First-principles data

r2SCAN+rVV10 predicts that 2.7 nm⁻² HF adsorbed on β-Si3N4(0001) with 6.0 nm⁻² OH and 6.0 nm⁻² NH (1.50 nm² supercell) (remark: a rebuilt layer, which a real surface needn't reach; from a provisional projection; the starting surface has a lower form) has an average Si-N back-bond ICOHP before surface modification (bonds that stay intact, surface Si that receives 1 added F) of -8.11 eV and an avg. ICOHP (Si–N back bonds, intact), after modification, surface Si bound to 1 added F of -8.45 eV. HSE06 gives N on O's site near the interface of amorphous Al2O3 on amorphous InGa3Zn2O8 (1.1 Å into the amorphous InGa3Zn2O8 from interface 1, at a site bonded to 2 Ga + 1 In) (remark: one site in one model) a net magnetic moment (spin only) in charge state +2 of 1 μ_B, a length of the shortest bond formed by the N atom, with O, charge state +2 of 1.335 angstrom, an IAO-based partial atomic charge on N at total charge +2 of -0.28 e and a maximum on-site spin moment from Hirshfeld partitioning, on N, charge state +2 of 0.62 μ_B. PBEsol on HSE06 geometries gives an N vacancy (charge +1; 5.3 Å into the amorphous Si3N4 from the interface at the N face (000-1) of GaN; nearest its centre are Si at 1.4 Å, Si at 2.0 Å and N at 2.3 Å) in a stack of GaN with Si3N4 films on its polar faces (remark: atoms' shifts narrowly missed their lab check; one small model of the interface; includes a wider rearrangement of the stack; atoms move off their sites; a bond of the stack has broken) a defect-induced initial-state N 1s binding-energy shift for one atom 2.9 Å from the defect center (3rd highest value among 3 site types at that distance) of -0.10 eV, a defect-induced N 1s XPS binding energy shift in the initial-state approximation for an atom located 2.9 Å from the center of the defect, ranked 2nd of the 3 types there in descending order of value of 0.31 eV, a defect-induced initial-state N 1s binding-energy shift for one atom 2.9 Å from the defect center (highest value among 3 site types at that distance) of 0.51 eV, a defect-induced Si 2p core-level binding energy shift (initial-state approximation, single atom at 3.0 Å from the defect centre, lower-valued of 2 groups there) of -0.22 eV, a defect-induced Si 2p core-level binding energy shift (initial-state approximation, single atom at 3.0 Å from the defect centre, higher-valued of 2 groups there) of 0.19 eV and a defect-induced N 1s core-level binding energy shift (initial-state approximation, single atom at 3.1 Å from the defect centre, lower-valued of 2 groups there) of -0.23 eV. rev-vdW-DF2 predicts that a bilayer of BiTeBr (Te-Bi-Br from the bottom) on BiTeBr (Br-Bi-Te from the bottom) in AcB CbA stacking (site letters run upward through the stack, cations lowercase and anions uppercase) (remark: not checked against measurements) has a valence band maximum with respect to the top-surface vacuum level of -6.323 eV and a conduction band edge Ec relative to the vacuum level on the upper side of -5.065 eV. transition-state theory with Eckart tunneling on PW6B95-D3(BJ)//ωB97X-D3(BJ) gives the gas-phase ligand exchange via proton transfer AlH(CH3)2 + HN(CH3)2 → Al(N(CH3)2)(CH3)2 + H2 (remark: the same calculation in ωB97M-V missed its lab check on rates) a log₁₀ of the second-order rate constant (cm³ molecule⁻¹ s⁻¹) in the infinite-pressure limit at 100 °C of -14.5, a log₁₀ of the second-order rate constant (cm³ molecule⁻¹ s⁻¹) in the infinite-pressure limit at 200 °C of -14.5, a log₁₀ of the second-order rate constant (cm³ molecule⁻¹ s⁻¹) in the infinite-pressure limit at 300 °C of -14.5 and a log₁₀ of the second-order rate constant (cm³ molecule⁻¹ s⁻¹) in the infinite-pressure limit at 400 °C of -14.5. LAK on r2SCAN geometries gives P-4m2 InAlP2 doped with 6.8×10^20 cm^-3 S on P sites (3.12% substitution) (atomically ordered alloy, neutral dopants on a regular lattice, r2SCAN cell of the dopant-free crystal, SOC off) (remark: not checked against measurements; the sampled k-points may miss some valleys) a Fermi energy above the conduction band edge for jellium doping of the pure host to the same electron density of 0.247 eV. LAK on r2SCAN geometries gives an O atom (bonded to 2 Ga and 1 Zn; 2.58 Å from the defect) at an O vacancy holding two H (charge +2; as one H on metal and a hydroxyl; the missing O was bonded to 2 Ga and 1 Zn; nearest metals Ga at 1.8 Å, Ga at 2.1 Å, Zn at 2.5 Å, Ga at 2.9 Å and Ga at 3.1 Å) in amorphous Ga-Zn mixed oxide with a molar Ga-to-Zn ratio of 5:1 (remark: such values missed their lab check; a learned potential made the glass) a nuclear quadrupole coupling constant C_Q of ¹⁷O of 3.05 MHz. harmonic transition-state theory on rev-vdW-DF2 predicts that (CH3)3CNH2* → CH3C(CH2)(CH3)NH2* + H* on ethylbenzene-precovered Mo(110) (1.7 molecules/nm²) (1.75 nm² cell, PhEt: ethylbenzene) (remark: this method missed its lab check on clean surfaces' barriers; the layer rearranges into a higher form than its reference, and a lower one may exist; the search may have missed a lower arrangement of the layer; any barrier to entering the layer is left out; may be too fast, as any rise to the separated fragments isn't counted) has a decadic logarithm of the reactive sticking coefficient at 300 °C in the absence of blocking by the layer of -1.9. ωB97X-D3(BJ) predicts that the reactant complex of the gas-phase abstraction Rh(MeCp)(chd) + O → Rh(cyclo[CH2CHCHCHCHCH])(MeCp) + OH (triplet; chd: 1,3-cyclohexadiene) has an entropy difference ΔS vs. free reactants (298 K, 1 bar) of -109.4 J/(mol K), a d(Rh–O) of the additional bond between the reactants of 1.77 angstrom, a Mayer bond order of the extra rhodium–oxygen bond connecting the two reactant fragments of 1.36, a Hirshfeld fragment charge (first reactant) of 0.31 e and a total spin population on the atoms of the first reactant of 1.06. rev-vdW-DF2 on r2SCAN+rVV10 geometries predicts that one Cs atom on free-standing monolayer 1H-MoS2 with a 21.8° tilt boundary of pentagons and heptagons, with S-S bonds (remark: not checked against measurements) has an energy barrier for passing through the monolayer from the landing site of 9.44 eV. DD-PBE0 gives H_i defect in amorphous In-Si oxide, cation ratio In:Si = 5:1 (realization no. 5 of the 155-atom cell) (remark: a learned potential made the glass; the activation energy is too high, to judge by measurements on In-Ga-Zn oxides) a long-range migration barrier from the lowest-energy site, charge state +1 of 1.26 eV. PBE0-D3(BJ)/SMD//B3LYP-D4 predicts that water-induced Si–F bond scission in the Si(SiH3)3–F cluster model of post-halogen-etch Si in aqueous media (1 further explicit water, in pure water, an alternative to the lowest path found, associative path) (remark: this method missed its lab check) has an overall free-energy barrier ΔG‡ (25 °C, largest climb from the reactants or any earlier minimum) of 111.5 kJ/mol. ωB97M-V with measured sublimation enthalpies predicts that the reaction IrCp(CO)2(g) + 9/5 N2H4(g) → Ir(s) + 18/5 HCN(g) + 2 CO(g) + 3/2 H2(g) + 7/5 CH4(g) (remark: this method missed its lab check) has a reaction enthalpy ΔH at T = 298 K of 1.82 eV. HSE06 on r2SCAN geometries gives an In atom (bonded to 5 O; 3.64 Å from the defect) at an O vacancy (charge 0; the missing O was bonded to 2 In, 1 Ga and 1 Zn; nearest metals Zn at 1.6 Å, Ga at 1.7 Å, In at 2.4 Å, In at 2.6 Å and In at 3.5 Å) in amorphous In-Ga-Zn-O (In:Ga:Zn = 2:3:1) (remark: such values missed their lab check, which had only other elements; a learned potential made the glass) a C_Q(¹¹⁵In) of -112 MHz. rev-vdW-DF2 gives Al-terminated Al3Ti(110) with one Al atom in the surface plane replaced by Rh a height of Rh relative to the top atomic plane of the clean surface of -0.17 angstrom, a Δr(Rh) relative to the lattice site of 0.17 angstrom, a nearest Rh–Al separation of 2.47 angstrom, a nearest Rh–Ti separation of 2.72 angstrom, a net charge on rhodium (Bader partitioning) of -2.03 e and a maximum host-atom displacement Δr_max of 0.11 angstrom. rev-vdW-DF2 predicts that SiHCl3 adsorbed on Si-terminated C54-TiSi2(111) precovered with 13.2 F per nm² (1.36 nm² cell) (remark: the surface itself rearranges; the layer rearranges into a lower form than its reference; the search may have missed a lower arrangement of the layer; may include a further rebuilding of the surface; the layer is metastable) has a longest Cl–Si bond in the adsorbed species of 2.05 angstrom and an internal Si-H bond length of the adsorbate of 1.48 angstrom. ωB97M-V/SMD//B3LYP-D4 gives the aqueous cleavage of the Hf-O bond of Hf(OSiH3)2(OH)-OSiH3 (a cluster model of a silicate of Hf) by HF with H3O⁺ (3 further explicit waters, etchant at 1 mol/L, its parts already together, a path on which the metal first binds the new group) (remark: this method missed its lab check; the change with temperature is unreliable; the metal has fewer neighbors than in many solids, so may react far more easily than its film; the metal may hold too few waters; ωB97M-V's barriers on metals are below measured ones; forms with a further bridge, which can be much lower, were left out) a ΔG‡ at 80 °C (maximum rise in G from the reactants or any prior on- or off-path minimum) of 30.2 kJ/mol and a base-10 logarithm of the per-bond Eyring rate in s⁻¹ at 80 °C and a pre-associated etchant concentration of 1 mol L⁻¹ of 8.4. r²SCAN predicts that Ga diffusion via vacancies in NbN (P-6m2) (on the N sublattice, in a pair with one N vacancy) (remark: this method missed its lab check) has a Q at fixed vacancy concentration of 2.96 eV. HISS predicts that substitutional N on the O site plus added H near the a-SiO2/a-InGaZnO4 heterointerface (interface model 2) (6.4 Å into the a-InGaZnO4 from interface 1) (remark: one site in one model; includes a wider rearrangement of the stack; an unsure charge correction; its depth differs with its charge; not checked against measurements) has a ΔE_pass relative to H2 molecules, EF at mid-gap of a-InGaZnO4 (negative = exothermic) of -1.69 eV. ωB97M-V/SMD//B3LYP-D4 predicts that the HO2⁻-mediated oxidation of the Si-C linkage of Si(OSiH3)2(OH)-CH3 (cluster model of low-k OSG) in water (3 additional explicit water molecules, 1 M etchant, stepwise oxidation) (remark: this method missed its lab check; probably too high, as this functional overestimates saddles with a long O-O bond) has a free energy of the second transition state with respect to the isolated reactants, C–O bond making, Si–C bond breaking, O–O bond breaking and H transfer, 25 °C of 124.5 kJ/mol. RPBE ΔSCF on r2SCAN+rVV10 geometries predicts that a C atom (bonded to 2 H, C and Ga; one of 2 alike) of intact adsorbed GaEt3 on bare cubic TaN(100), distorted (coverage 0.65 per nm²) (remark: not checked against measurements; the thin slab distorts; the surface is metastable, as it has a lower form; the slab is probably too thin, so it may be 0.4 eV off; the hole is probably overscreened in this small cell) has a core-level C 1s binding-energy shift (relative to C bonded to 2 H, C and Ga in gaseous GaEt3, after adding the adsorbate-free surface's work function) of -1.51 eV. rev-vdW-DF2 predicts that a bilayer of GaSe-type GaInSe2 (Se-In-Ga-Se from the bottom) on SnSe2 midway between AbC AbbA and AbC BccB stacking (site order bottom to top, uppercase = anion, coherently strained layers) (remark: not checked against measurements) has a potential step (top vacuum minus bottom vacuum) of 294.7 mV. r²SCAN predicts that an O atom (bonded to 4 In; 3.37 Å from the defect) at an O vacancy with one H 2.6 Å away (charge -1; as H on metal; the missing O was bonded to 2 In and 1 Ga; the metals nearest to the vacant site are In at 1.4 Å, In at 1.9 Å, Ga at 2.2 Å, In at 3.4 Å and In at 3.4 Å) in amorphous In-Ga mixed oxide with a molar In-to-Ga ratio of 2:1 (remark: not checked against measurements; a learned potential made the glass; metals trap two of the electrons, and in HSE06 such forms are almost never as stable as charge +1; without the cell's charged background, about 0.2 eV higher per unit of positive charge; with the core hole its sign may differ) has an O 1s BE shift (initial state only) vs. mean O BE of the defect-free film of -0.20 eV and a ΔEB(O 1s, initial state) with respect to the same site in the defect-free cell of 0.02 eV. r2SCAN+rVV10 predicts that a single W adatom on bare NiAl(110) (remark: this method missed its lab check on barriers) has an activation energy for adatom hopping along the easiest direction of 1.018 eV.